Simulation summary

1. amorphous 3:2:1 indium-gallium-zinc oxide, O atom (neighbours Ga at 2.03 Å (which has 4 O), Zn at 2.03 Å (4 O), In at 2.13 Å (4 O), In at 2.20 Å (6 O); 2.61 Å from the defect) at an O vacancy with one H 3.1 Å away (charge 0; as H on metal; the missing O was bonded to 2 In and 2 Ga; the metals nearest to the vacant site are Zn at 2.2 Å, In at 2.2 Å, In at 2.3 Å, In at 2.5 Å and Ga at 3.6 Å): LAK on r2SCAN geometries (remark: a learned potential made the glass; it may ionize in a larger cell; this form is never the stable one in HSE06) integrated s spin density within the atom's PAW sphere 0.006 electrons, n_p↑ − n_p↓ within the atomic PAW sphere 0.047 electrons
2. amorphous indium gallium oxide with an atomic In:Ga ratio of 1:1, In atom (neighbours O at 2.09, 2.11, 2.11 and 2.14 Å; H at 1.99 Å; nearest metal In at 3.14 Å; 1.99 Å from the defect) at an O vacancy holding one H (charge 0; as H on metal; the missing O was bonded to 1 In and 2 Ga; nearest metals In at 2.1 Å, Ga at 2.1 Å, Ga at 2.2 Å, Ga at 3.1 Å and In at 3.4 Å): HSE06 on r2SCAN geometries (remark: a learned potential made the glass; this form is never the stable one in HSE06) integrated s spin density within the atom's PAW sphere 0.003 electrons, n_p↑ − n_p↓ within the atomic PAW sphere 0.004 electrons, spin-up minus spin-down d occupation in the atom's PAW sphere 0.002 electrons
3. amorphous-phase InGaZnO₄, In atom (neighbours O at 2.08, 2.12, 2.23, 2.33 and 2.35 Å; nearest metal Ga at 2.83 Å; 3.31 Å from the defect) with the most spin in its sphere at an O vacancy holding one H (charge 0; as H on metal; the missing O was bonded to 1 In, 2 Ga and 1 Zn; nearest metals Ga at 1.8 Å, Zn at 2.1 Å, In at 2.3 Å, Ga at 2.4 Å and In at 3.3 Å): HSE06 on r2SCAN geometries (remark: a learned potential made the glass; it may ionize in a larger cell; this form is never the stable one in HSE06) integrated s spin density within the atom's PAW sphere 0.128 electrons, n_p↑ − n_p↓ within the atomic PAW sphere 0.056 electrons, spin-up minus spin-down d occupation in the atom's PAW sphere 0.009 electrons
4. amorphous In-Ga-Zn oxide (In:Ga:Zn = 3:1:2), Ga atom (neighbours O at 1.86, 1.88, 1.94 and 2.30 Å; nearest metal Ga at 2.97 Å; 1.69 Å from the defect) with the most spin in its sphere at an O vacancy with one H 2.7 Å away (charge 0; as H on metal; the missing O was bonded to 1 In, 1 Ga and 2 Zn; the metals nearest to the vacant site are Ga at 1.7 Å, In at 2.0 Å, Zn at 2.8 Å, Zn at 3.0 Å and Zn at 3.0 Å): LAK on r2SCAN geometries (remark: a learned potential made the glass; it may ionize in a larger cell; this form is never the stable one in HSE06) integrated s spin density within the atom's PAW sphere 0.098 electrons, n_p↑ − n_p↓ within the atomic PAW sphere 0.100 electrons, spin-up minus spin-down d occupation in the atom's PAW sphere 0.007 electrons
5. amorphous gallium zinc oxide with an atomic Ga:Zn ratio of 5:1, O atom (neighbours Ga at 1.81 Å (which has 3 O), Ga at 1.82 Å (4 O), Zn at 2.05 Å (5 O); 3.06 Å from the defect) at an O vacancy holding one H (charge 0; as H on metal; the missing O was bonded to 2 Ga and 1 Zn; nearest metals Ga at 1.6 Å, Ga at 1.9 Å, Zn at 2.3 Å, Ga at 3.0 Å and Ga at 3.3 Å): LAK on r2SCAN geometries (remark: a learned potential made the glass; this form is never the stable one in HSE06) integrated s spin density within the atom's PAW sphere 0.003 electrons, n_p↑ − n_p↓ within the atomic PAW sphere 0.059 electrons
6. amorphous indium zinc oxide with an atomic In:Zn ratio of 1:3, Zn atom (neighbours O at 1.97, 2.02, 2.03 and 2.03 Å; nearest metal Zn at 2.69 Å; 2.05 Å from the defect) at an O vacancy holding one H (charge 0; as H on metal; the missing O was bonded to 4 Zn; nearest metals Zn at 1.9 Å, Zn at 2.1 Å, Zn at 2.1 Å, Zn at 2.7 Å and Zn at 3.3 Å): HSE06 on r2SCAN geometries (remark: a learned potential made the glass; the structure isn't a minimum in HSE06; it may ionize in a larger cell; this form is never the stable one in HSE06) integrated s spin density within the atom's PAW sphere 0.004 electrons, n_p↑ − n_p↓ within the atomic PAW sphere 0.002 electrons, spin-up minus spin-down d occupation in the atom's PAW sphere 0.001 electrons
7. amorphous 1:2:1 indium-gallium-zinc oxide, Ga atom (neighbours O at 1.84, 1.89 and 2.14 Å; H at 1.99 Å; nearest metal Zn at 2.73 Å; 1.87 Å from the defect) with the most spin in its sphere at an O vacancy holding one H (charge 0; as H on metal; the missing O was bonded to 2 Ga and 1 Zn; nearest metals Ga at 1.7 Å, Ga at 1.9 Å, Zn at 2.6 Å, Ga at 3.0 Å and Ga at 3.2 Å): r2SCAN meta-GGA (remark: a learned potential made the glass; it may ionize in a larger cell; this form is never the stable one in HSE06) integrated s spin density within the atom's PAW sphere 0.175 electrons, n_p↑ − n_p↓ within the atomic PAW sphere 0.104 electrons, spin-up minus spin-down d occupation in the atom's PAW sphere 0.001 electrons
8. amorphous 1:4:1 indium-gallium-zinc oxide, O atom (neighbours Ga at 1.78 Å (which has 3 O), Ga at 1.85 Å (4 O); H at 2.20 Å; 2.04 Å from the defect) at an O vacancy with one H 3.7 Å away (charge 0; as H on metal; the missing O was bonded to 3 Ga; the metals nearest to the vacant site are Ga at 1.5 Å, Zn at 2.1 Å, Ga at 2.6 Å, Ga at 3.1 Å and In at 4.0 Å): HSE06 on r2SCAN geometries (remark: a learned potential made the glass; this form is never the stable one in HSE06) integrated s spin density within the atom's PAW sphere 0.003 electrons, n_p↑ − n_p↓ within the atomic PAW sphere 0.082 electrons
9. amorphous 1:1:4 indium-gallium-zinc oxide, H atom (neighbours Zn at 1.57 Å (which has 3 O), In at 1.95 Å (4 O); nearest O at 2.34 and 2.54 Å) at an O vacancy with one H 3.6 Å away (charge 0; as H on metal; the missing O was bonded to 2 In and 2 Zn; the metals nearest to the vacant site are In at 1.9 Å, In at 2.2 Å, Zn at 2.3 Å, Zn at 2.5 Å and In at 3.5 Å): r2SCAN meta-GGA (remark: a learned potential made the glass; it may ionize in a larger cell; this form is never the stable one in HSE06) integrated s spin density within the atom's PAW sphere 0.002 electrons
10. amorphous gallium zinc oxide with an atomic Ga:Zn ratio of 1:2, Ga atom (neighbours O at 1.83, 1.84 and 1.90 Å; H at 1.65 Å; nearest metal Ga at 3.04 Å; 1.65 Å from the defect) at an O vacancy holding one H (charge 0; as H on metal; the missing O was bonded to 1 Ga and 3 Zn; nearest metals Zn at 1.7 Å, Zn at 2.0 Å, Zn at 2.1 Å, Ga at 2.2 Å and Zn at 3.3 Å): LAK on r2SCAN geometries (remark: a learned potential made the glass; this form is never the stable one in HSE06) integrated s spin density within the atom's PAW sphere 0.032 electrons, n_p↑ − n_p↓ within the atomic PAW sphere 0.044 electrons, spin-up minus spin-down d occupation in the atom's PAW sphere 0.006 electrons
11. amorphous gallium zinc oxide with an atomic Ga:Zn ratio of 2:1, Ga atom (neighbours O at 1.84, 1.86 and 1.87 Å; H at 1.60 Å; nearest metal Zn at 3.06 Å; 1.6 Å from the defect) at an O vacancy holding one H (charge 0; as H on metal; the missing O was bonded to 2 Ga and 1 Zn; nearest metals Ga at 1.8 Å, Ga at 2.0 Å, Zn at 2.4 Å, Ga at 3.6 Å and Ga at 3.6 Å): HSE06 on r2SCAN geometries (remark: a learned potential made the glass; it may ionize in a larger cell; this form is never the stable one in HSE06) integrated s spin density within the atom's PAW sphere 0.036 electrons, n_p↑ − n_p↓ within the atomic PAW sphere 0.032 electrons, spin-up minus spin-down d occupation in the atom's PAW sphere 0.002 electrons
12. amorphous 2:1:1 indium-gallium-zinc oxide, In atom (neighbours O at 2.08, 2.10, 2.12 and 2.38 Å; nearest metal Ga at 3.13 Å; 1.92 Å from the defect) with the most spin in its sphere at an O vacancy with one H 2.3 Å away (charge 0; as H on metal; the missing O was bonded to 4 In; the metals nearest to the vacant site are In at 1.9 Å, In at 2.3 Å, In at 2.6 Å, In at 2.8 Å and In at 3.5 Å): LAK on r2SCAN geometries (remark: a learned potential made the glass; this form is never the stable one in HSE06) integrated s spin density within the atom's PAW sphere 0.113 electrons, n_p↑ − n_p↓ within the atomic PAW sphere 0.093 electrons, spin-up minus spin-down d occupation in the atom's PAW sphere 0.001 electrons
13. amorphous In-Ga oxide (In:Ga = 1:2), Ga atom (neighbours O at 1.82, 1.88 and 1.98 Å; H at 2.13 Å; nearest metal Ga at 3.06 Å; 1.82 Å from the defect) with the most spin in its sphere at an O vacancy holding one H (charge 0; as H on metal; the missing O was bonded to 1 In and 2 Ga; nearest metals Ga at 1.8 Å, Ga at 1.9 Å, In at 2.5 Å, In at 3.3 Å and Ga at 3.4 Å): r2SCAN meta-GGA (remark: a learned potential made the glass; this form is never the stable one in HSE06) integrated s spin density within the atom's PAW sphere 0.116 electrons, n_p↑ − n_p↓ within the atomic PAW sphere 0.092 electrons, spin-up minus spin-down d occupation in the atom's PAW sphere 0.005 electrons
14. amorphous In-Ga oxide (In:Ga = 1:5), Ga atom (neighbours O at 1.84, 1.85, 1.88 and 1.89 Å; nearest metal In at 3.18 Å; 4.6 Å from the defect) at an O vacancy with one H 2.1 Å away (charge 0; as H on metal; the missing O was bonded to 3 Ga; the metals nearest to the vacant site are Ga at 1.7 Å, Ga at 2.2 Å, Ga at 2.4 Å, Ga at 3.2 Å and Ga at 3.4 Å): LAK on r2SCAN geometries (remark: a learned potential made the glass; this form is never the stable one in HSE06) integrated s spin density within the atom's PAW sphere 0.002 electrons, n_p↑ − n_p↓ within the atomic PAW sphere 0.002 electrons, spin-up minus spin-down d occupation in the atom's PAW sphere 0.001 electrons
15. amorphous gallium zinc oxide with an atomic Ga:Zn ratio of 1:5, H atom (neighbours Zn at 1.63 Å (which has 3 O), Zn at 1.71 Å (3 O); nearest O at 2.49 and 2.79 Å) at an O vacancy holding one H (charge 0; as H on metal; the missing O was bonded to 5 Zn; nearest metals Zn at 2.0 Å, Zn at 2.2 Å, Zn at 2.2 Å, Zn at 2.4 Å and Zn at 2.5 Å): HSE06 on r2SCAN geometries (remark: a learned potential made the glass; it may ionize in a larger cell; this form is never the stable one in HSE06) integrated s spin density within the atom's PAW sphere 0.011 electrons
16. amorphous indium zinc oxide with an atomic In:Zn ratio of 1:2, In atom (neighbours O at 2.08, 2.09, 2.22 and 2.27 Å; nearest metal Zn at 2.97 Å; 1.92 Å from the defect) with the most spin in its sphere at an O vacancy with one H 3.9 Å away (charge 0; as H on metal; the missing O was bonded to 1 In and 3 Zn; the metals nearest to the vacant site are In at 1.9 Å, Zn at 1.9 Å, In at 2.4 Å, In at 2.6 Å and Zn at 3.2 Å): r2SCAN meta-GGA (remark: a learned potential made the glass; it may ionize in a larger cell; this form is never the stable one in HSE06) integrated s spin density within the atom's PAW sphere 0.058 electrons, n_p↑ − n_p↓ within the atomic PAW sphere 0.042 electrons, spin-up minus spin-down d occupation in the atom's PAW sphere 0.007 electrons
17. amorphous 2:3:1 indium-gallium-zinc oxide, In atom (neighbours O at 2.09, 2.10, 2.10 and 2.25 Å; nearest metal Ga at 3.21 Å; 2.03 Å from the defect) with the most spin in its sphere at an O vacancy with one H 3.3 Å away (charge 0; as H on metal; the missing O was bonded to 2 In, 1 Ga and 1 Zn; the metals nearest to the vacant site are In at 1.9 Å, In at 2.0 Å, In at 2.6 Å, In at 2.8 Å and Ga at 3.4 Å): LAK on r2SCAN geometries (remark: a learned potential made the glass; this form is never the stable one in HSE06) integrated s spin density within the atom's PAW sphere 0.064 electrons, n_p↑ − n_p↓ within the atomic PAW sphere 0.039 electrons, spin-up minus spin-down d occupation in the atom's PAW sphere 0.012 electrons
18. amorphous In-Ga-Zn oxide (In:Ga:Zn = 1:1:2), O atom (neighbours Ga at 1.89 Å (which has 4 O), Zn at 1.93 Å (3 O), Zn at 2.02 Å (4 O), In at 2.59 Å (6 O); 3.14 Å from the defect) at an O vacancy holding one H (charge 0; as H on metal; the missing O was bonded to 3 In and 1 Zn; nearest metals Zn at 1.9 Å, In at 2.0 Å, In at 2.3 Å, In at 2.6 Å and Zn at 3.7 Å): r2SCAN meta-GGA (remark: a learned potential made the glass; it may ionize in a larger cell; this form is never the stable one in HSE06) integrated s spin density within the atom's PAW sphere 0.011 electrons, n_p↑ − n_p↓ within the atomic PAW sphere 0.040 electrons
19. amorphous gallium zinc oxide with an atomic Ga:Zn ratio of 1:1, Zn atom (neighbours O at 1.87, 1.96 and 1.96 Å; nearest metal Zn at 2.91 Å; 2.21 Å from the defect) at an O vacancy holding one H (charge 0; as H on metal; the missing O was bonded to 2 Ga and 2 Zn; nearest metals Ga at 1.7 Å, Ga at 1.9 Å, Zn at 2.2 Å, Zn at 2.4 Å and Zn at 3.5 Å): r2SCAN meta-GGA (remark: a learned potential made the glass; this form is never the stable one in HSE06) integrated s spin density within the atom's PAW sphere 0.013 electrons, n_p↑ − n_p↓ within the atomic PAW sphere 0.023 electrons, spin-up minus spin-down d occupation in the atom's PAW sphere 0.020 electrons
20. amorphous 5:1:6 indium-gallium-zinc oxide, In atom (neighbours O at 2.10, 2.15, 2.16, 2.19 and 2.20 Å; nearest metal Zn at 2.99 Å; 2.3 Å from the defect) at an O vacancy with one H 3.5 Å away (charge 0; as H on metal; the missing O was bonded to 3 In; the metals nearest to the vacant site are In at 2.0 Å, In at 2.3 Å, In at 2.5 Å, In at 2.8 Å and Zn at 3.4 Å): HSE06 on r2SCAN geometries (remark: a learned potential made the glass; it may ionize in a larger cell; this form is never the stable one in HSE06) integrated s spin density within the atom's PAW sphere 0.004 electrons, n_p↑ − n_p↓ within the atomic PAW sphere 0.004 electrons, spin-up minus spin-down d occupation in the atom's PAW sphere 0.004 electrons
21. amorphous 4:2:3 indium-gallium-zinc oxide, O atom (neighbours Ga at 1.83 Å (which has 3 O), In at 2.11 Å (6 O), In at 2.14 Å (4 O); 2.7 Å from the defect) at an O vacancy with one H 3.5 Å away (charge 0; as H on metal; the missing O was bonded to 1 In, 1 Ga and 2 Zn; the metals nearest to the vacant site are In at 1.7 Å, In at 2.2 Å, In at 2.3 Å, Zn at 2.9 Å and Ga at 3.4 Å): LAK on r2SCAN geometries (remark: a learned potential made the glass; this form is never the stable one in HSE06) integrated s spin density within the atom's PAW sphere 0.004 electrons, n_p↑ − n_p↓ within the atomic PAW sphere 0.039 electrons
22. amorphous indium zinc oxide with an atomic In:Zn ratio of 2:1, O atom (neighbours In at 2.16 Å (which has 3 O), In at 2.20 Å (5 O), In at 2.21 Å (6 O), In at 2.44 Å (5 O); 2.79 Å from the defect) at an O vacancy with one H 3.3 Å away (charge 0; as H on metal; the missing O was bonded to 1 In and 2 Zn; the metals nearest to the vacant site are In at 2.0 Å, In at 2.0 Å, In at 2.6 Å, In at 2.7 Å and In at 3.8 Å): LAK on r2SCAN geometries (remark: a learned potential made the glass; it may ionize in a larger cell; this form is never the stable one in HSE06) integrated s spin density within the atom's PAW sphere 0.005 electrons, n_p↑ − n_p↓ within the atomic PAW sphere 0.054 electrons
23. amorphous 2:1:2 indium-gallium-zinc oxide, H atom (neighbours In at 1.79 Å (which has 5 O), In at 1.98 Å (5 O); nearest O at 2.47 and 2.52 Å) at an O vacancy with one H 3.8 Å away (charge 0; as H on metal; the missing O was bonded to 2 In and 1 Zn; the metals nearest to the vacant site are Zn at 1.6 Å, Ga at 1.8 Å, Zn at 2.2 Å, Zn at 3.1 Å and In at 3.1 Å): LAK on r2SCAN geometries (remark: a learned potential made the glass; this form is never the stable one in HSE06) integrated s spin density within the atom's PAW sphere 0.002 electrons
24. amorphous 2:1:3 indium-gallium-zinc oxide, O atom (neighbours Zn at 2.06 Å (which has 4 O), In at 2.20 Å (5 O), In at 2.24 Å (5 O), In at 2.53 Å (6 O), In at 2.54 Å (6 O); 2.89 Å from the defect) at an O vacancy with one H 2.1 Å away (charge 0; as H on metal; the missing O was bonded to 2 In, 1 Ga and 1 Zn; the metals nearest to the vacant site are In at 1.7 Å, In at 1.8 Å, Ga at 2.5 Å, Zn at 2.6 Å and Zn at 3.2 Å): LAK on r2SCAN geometries (remark: a learned potential made the glass; this form is never the stable one in HSE06) integrated s spin density within the atom's PAW sphere 0.004 electrons, n_p↑ − n_p↓ within the atomic PAW sphere 0.053 electrons